Crystal  Space group  System  Functional  Remark  Result
beta-Si₃N₄  -  B-on-Si substitution adjacent to a P-on-Si substitution, ground-state configuration in each charge state  hybrid DFT (HSE06)  not checked against measurements  Ω_rel at q = 0 -10.4 Å³; strain derivative of the formation energy in charge state 0 under tensile biaxial strain in the (001) plane 256 meV/%; strain derivative of the defect formation energy for uniaxial stress along [100] (tensile strain positive), charge state 0, minimum over defect orientations 67 meV/%; dE_f/dε for uniaxial stress ∥ [100] (ε > 0 in tension, q = 0, max. over orientations) 84 meV/%
Mo  Im-3m  substitutional Nb on the Mo site at the 1/2⟨111⟩ edge dislocation, dislocation with b = 1/2⟨111⟩ lying along ⟨112⟩ in the (110) slip plane, defect–image distance 7.7 Å along the line  DFT (PBEsol)  the same calculation in r2SCAN missed its lab check in other metals  defect–dislocation binding energy, positive for attraction 0.30 eV
aqueous cleavage of the Si-H bond of SiH(SiH3)2-H (a cluster model of silicon) by water (helped by F⁻)  -  3 additional explicit H₂O, etchant at 1 mol L⁻¹, associative reaction path  DLPNO-CCSD(T)/CBS//B3LYP-D4 plus ωB97M-V/SMD solvation  this method missed its lab check; the change with temperature is unreliable  log10 of the pseudo-first-order Eyring rate constant per bond in s⁻¹ at 80 °C and 1 mol/L etchant -8.0
3-layer stack of GaSe in AbbA BccB AbbA stacking  -  anion positions in capital letters, lowest atomic plane first  DFT-LDA  not checked against measurements  avg. ESP at layer 2 atoms minus avg. ESP at layer 1 atoms (bottom-up numbering) -23.9 mV; avg. ESP at layer 3 atoms minus avg. ESP at layer 2 atoms (bottom-up numbering) 23.9 mV
van der Waals stack of 5 MoS₂ sheets in the order AbA, BcB, AbA, BaB, AbA  -  anion positions in capital letters, lowest atomic plane first  rev-vdW-DF2 with spin-orbit coupling  not checked against measurements  CBM energy at 0.53 of the distance from Γ to K, referenced to the top-surface vacuum level -4.594 eV; layer 1 contribution to the CBM (layers counted from the bottom) 6 %; layer 2 contribution to the CBM (layers counted from the bottom) 14 %; layer 3 contribution to the CBM (layers counted from the bottom) 36 %; layer 4 contribution to the CBM (layers counted from the bottom) 30 %; layer 5 contribution to the CBM (layers counted from the bottom) 14 %
Cl occupying a Si site at the coincidence-site-lattice Σ5 (310)[001] symmetric tilt boundary in fluorite CoSi₂  -  A = 0.89 nm² per solute  RPBE  not checked against measurements; a lower, rearranged form isn't counted; the host has moments that may be an artifact; the fracture surfaces are metastable  change in Griffith work of interfacial separation per solute atom (Rice-Wang, negative if embrittling), solute kept at the site where cleavage finds it -2.41 eV
a free-standing (-111) film of 3 cation layers cut from monoclinic (P21/c) HfO2  -  with 4 H2O taken up on each face per 44 Å² cell  HSE06 on r2SCAN+rVV10 geometries  not checked against measurements; some molecules are loosely bound and turn easily; sensitive to the arrangement of H; the k-mesh can miss a band edge  EEA from the bulk CB edge on the high-vacuum-level side of the film 0.54 eV; electron affinity measured from the bulk EC to the lower of the two surface vacuum levels 0.50 eV
amorphous InGaZnO_x (In/Ga/Zn molar ratio 10/1/1)  -  O atom (bonded to 2 In and 1 Ga; 3.22 Å from the defect) at interstitial H (charge +1; as a hydroxyl; nearest metals In at 2.5 Å, In at 2.7 Å, Zn at 2.7 Å, In at 2.9 Å and In at 3.1 Å)  DFT (r2SCAN)  not checked against measurements; a learned potential made the glass; without the cell's charged background, about 0.2 eV higher per unit of positive charge; with the core hole its sign may differ  initial-state contribution to the O 1s binding energy shift from the average over O atoms in the defect-free film -0.07 eV; initial-state ΔBE(O 1s) vs. the same atom without the defect 0.03 eV
pair of neutral V and Cs atoms in vacuum  -  pair energy minus the sum of the isolated-atom energies, lowest state found  scalar-relativistic CCSD(T)  not checked against measurements  potential energy of interaction with the atoms 1.8 Å apart 7.841 eV; potential energy of interaction with the atoms 2 Å apart 3.493 eV
low quartz (SiO₂)  -  Si self-interstitial, charge +2, C1 symmetry, local vibrational mode: the 3rd highest of 3 found about its light atoms, mostly of atoms other than the defect's Si, in a phonon gap  DFT (r2SCAN)  further local modes may be missing  modal KE fraction (O neighbour, 2.00 Å from defect Si) 0.50; fractional contribution to the mode kinetic energy from an O atom in the neighbourhood of the defect 0.23; modal KE fraction (nearby Si, higher value of 2) 0.12; fractional contribution of a nearby silicon atom to the kinetic energy of the mode (lesser of 2 such contributions) 0.07
Σ21 (4-21)[11-2] symmetric tilt grain boundary in diamond-cubic Ge  -  -  DFT (PBEsol)  not checked against measurements  grain boundary energy per unit area 0.567 J/m2
CCN adsorbed on Ir(111)  -  -  rev-vdW-DF2  -  q_ads (Bader) -0.47 e; ΔΦ upon adsorption (1 adsorbate per 1.03 nm²) 0.76 eV; highest unscaled harmonic adsorbate frequency ω_max 2164 cm-1
wurtzite ZnO(0001), hydroxylated at 5.6 bridging OH per nm², with F substituted for 0.9 OH per nm²  -  reaction OH(surface) + HF(g) → F(surface) + H2O(g), A = 1.08 nm² per surface cell  rev-vdW-DF2//r2SCAN+rVV10  not checked against measurements; the polar slab has an unscreened field  mean differential reaction energy over the range from zero to this coverage -0.38 eV
AlCl₃/Si(100)-(2×1)-Br (one Br bonded to each dimer atom)  -  molecularly adsorbed at 0.85 per nm²  r2SCAN+rVV10  not checked against measurements  adsorption energy E_ads, with ½ E(Al₂Cl₆) as the adsorbate reference 0.19 eV
sphalerite-structure AlN:(Zn,Zr) with 8.33 at.% Zn and 8.33 at.% Zr relative to all cations  -  zero stress, one Al₄₀Zn₄Zr₄N₄₈ special quasirandom structure (SQS)  DFT-LDA  not checked against measurements  E − Ewz 36.5 meV per formula unit
CoCp(CO)2 adsorbed on amorphous InGaZnO4 with 6.9 OH per nm²  -  molecularly adsorbed at 0.86 per nm²  r2SCAN+rVV10  one small patch, and a learned potential made the glass; the surface is metastable, as it has a lower form  adsorbate net charge from Bader analysis 0.05 e; vacuum level shift ΔE_vac due to adsorption -0.59 eV
Al2O3 on Al0.25Ga0.75N(0001)  -  Al atom (bonded to 2 O at 1.80 to 1.87 Å and 2 N at 1.88 to 1.90 Å; 1.9 Å from the defect's centre; 0.8 Å into the Al0.25Ga0.75N from the interface at the Ga face (0001) of Al0.25Ga0.75N) at an N vacancy (charge +1; 1.5 Å into the Al0.25Ga0.75N from the interface at the Ga face (0001) of Al0.25Ga0.75N) in a stack  PBEsol ΔSCF on HSE06 geometries  atoms' shifts narrowly missed their lab check; one small model of the interface; the glass has partly ordered; includes a wider rearrangement of the stack; atoms move off their sites; the frozen core made Al's shifts 12% off in test molecules  Al 2p binding energy shift referenced to the average in the interior of defect-free Al₀.₂₅Ga₀.₇₅N 0.86 eV; initial-state contribution to the Al 2p core-level shift relative to the mean line position inside defect-free Al₀.₂₅Ga₀.₇₅N 0.61 eV; Al 2p core-level shift due to final-state screening, measured from the interior average of the Al₀.₂₅Ga₀.₇₅N with the defect absent 0.25 eV
gaseous AuCl3⁻  -  doublet, anion of: gold trichloride  ωB97X-D3(BJ)  -  q_Hirshfeld(Au) 0.28 e; least positive chlorine partial atomic charge (Hirshfeld) -0.44 e; max. Hirshfeld charge on one Cl atom -0.40 e; Au Hirshfeld spin population 0.50; lowest Hirshfeld spin population among the chlorine atoms 0.09; highest Hirshfeld spin population among the chlorine atoms 0.33
pair of neutral Li and B atoms in vacuum  -  lowest electronic state found, positive when B carries the partial positive charge  scalar-relativistic r2SCAN  -  μ(R = 1.2 Å) -3.37 D; μ(R = 1.3 Å) -3.37 D; μ(R = 1.4 Å) -3.46 D; μ(R = 1.5 Å) -3.64 D; μ(R = 1.6 Å) -3.89 D; μ(R = 1.8 Å) -5.29 D
clean Pt(111) surface  -  one impact of a neutral 6.8 eV Xe atom, target at 0 K, bombarded at 45° to the normal, line of incidence 0.97 and 1.34 Å from two Pt atoms in the top surface plane, when the incident particle experiences the largest force  PBEsol on r2SCAN geometries  not checked against measurements; one trajectory, not a mean  potential energy V (zero for the slab at rest with the projectile far away) 2.23 eV
TiCp(NH)Cl2 adsorbed on N/Ti-terminated TiN(100)  -  -  rev-vdW-DF2  this method missed its lab check; some starts fell apart, so it may be short-lived  formation energy E_f with respect to solid titanium and gaseous CH₄, HCl, NH₃ and H₂ -0.04 eV
SiHF₃* → SiHF₂* + F* on the Si-terminated Mo₃Si(110) surface  -  -  RPBE//rev-vdW-DF2  not checked against measurements  reaction energy at infinite separation of the adsorbed species -0.13 eV
amorphous Ga₂O₃  -  O atom (neighbours Ga at 1.85 Å (which has 4 O), Ga at 1.86 Å (3 O), Ga at 1.95 Å (5 O); 2.91 Å from the defect) at an O vacancy holding one H (charge +1; as H on metal; the missing O was bonded to 3 Ga; nearest metals Ga at 1.7 Å, Ga at 2.5 Å, Ga at 2.6 Å, Ga at 3.6 Å and Ga at 3.6 Å)  LAK ΔSCF on r2SCAN geometries  not checked against measurements; a learned potential made the glass; includes a lasting rearrangement of the glass; without the cell's charged background, about 0.2 eV higher per unit of positive charge  O 1s core-level binding energy shift relative to the O average in the defect-free film 0.32 eV
shorted capacitor with tetragonal (P42/nmc) HfO₂(100) meeting the terminal Ti plane of TiN(111) at both interfaces  -  8 cation planes thick, clamped to the polar phase's lattice, pseudocubic indices, fourfold axis in the plane along the polar phase's long axis, rock-salt TiN strained to fit the film, abrupt single-domain model  RPBE on r2SCAN+rVV10 geometries  not checked against measurements  out-of-plane electric field strength in the film 0.0 MV/cm
the gas-phase dissociative electron attachment e⁻ + RuOCl → RuO⁻ + Cl  -  -  r2SCAN-D4//ωB97X-D3(BJ)  not checked against measurements; a ground state's spin is unsure  minimum energy thermochemically required for the reaction at 0 K 2.46 eV
rhombohedral LaAlO₃  R-3c  Cu-on-Al substitution, ground-state configuration in each charge state  hybrid DFT (HSE06)  rough, as the host's stress is far from linear; the supercell may bias an open shell's anisotropy; it may have changed its form; not checked against measurements  E_form(ε_biax = -2%) − E_form(ε_biax = 0), (001) plane, q = 0 127 meV
vacuum-separated ZrO₂ (-111) slab containing 5 cation layers and constructed from the monoclinic structure (space group P21/c)  -  adsorbate-free (2 × 1) surface unit cell  r2SCAN+rVV10  not checked against measurements  effective coordination number (ECoN) of cation layer 1, counted from the surface (average of the two surfaces) 5.8; effective coordination number (ECoN) of cation layer 2, counted from the surface (average of the two surfaces) 6.8; effective coordination number (ECoN) of cation layer 3, counted from the surface (average of the two surfaces) 6.7
reaction cyclo[CCHCHCHCHCH]* → CHCHCHCHCHC* on Si-terminated tetragonal MoSi2(112)  -  -  rev-vdW-DF2  the surface itself rearranges; a much lower path may exist  TS bond distance of the cleaving C–C bond 2.06 Å; magnitude of the imaginary frequency at the transition state in the rigid-slab approximation 338 cm-1; q_Bader(ads) at the TS -1.83 e; ZPE correction to the forward barrier -0.12 eV
4H-SiC  P63mc  Rh on C's site, 4H polytype, quasi-cubic (k) C site, charge +1, no free-carrier scattering, 1e20 defects/cm³  PBEsol (partly with r2SCAN force constants) + T-matrix and Boltzmann transport  the same calculation in r2SCAN missed its lab check on dopants that give free carriers; from a small supercell, whose images affect the defect strongly  average defect scattering rate of 2 THz phonons from mass contrast alone 1.1 ns⁻¹; average defect scattering rate of 3 THz phonons from mass contrast alone 8.6 ns⁻¹; average defect scattering rate of 4 THz phonons from mass contrast alone 59 ns⁻¹; average defect scattering rate of 6 THz phonons from mass contrast alone 290 ns⁻¹; average defect scattering rate of 8 THz phonons from mass contrast alone 74 ns⁻¹; average defect scattering rate of 12 THz phonons from mass contrast alone 76 ns⁻¹
amorphous indium zinc oxide with an atomic In:Zn ratio of 1:5  -  In atom (bonded to 5 O; 3.57 Å from the defect) at an O vacancy holding one H (charge -1; as H on metal; the missing O was bonded to 3 In; nearest metals In at 2.1 Å, In at 2.1 Å, In at 2.3 Å, In at 3.5 Å and Zn at 3.5 Å)  LAK on r2SCAN geometries  such values missed their lab check, which had only other elements; a learned potential made the glass; it may ionize in a larger cell; metals trap two of the electrons, and in HSE06 such forms are almost never as stable as charge +1  ¹¹⁵In nuclear quadrupole coupling constant (C_Q) -168 MHz
TiCl₄ on a free-standing WSe₂ monolayer  -  molecularly adsorbed at 0.66 per nm²  ωB97M-V//r2SCAN+rVV10  not checked against measurements  adsorption energy, negative when adsorption is favourable -0.51 eV
electron-induced loss of a singly charged bromine cation from gas-phase TaCl₃Br leaving neutral TaCl₃ and 2 free electrons  -  -  PBE0-D3(BJ)//ωB97X-D3(BJ)  not checked against measurements; includes a large, rough spin-orbit shift; a ground state's spin is unsure  minimum energy thermochemically required for the reaction at 0 K 15.52 eV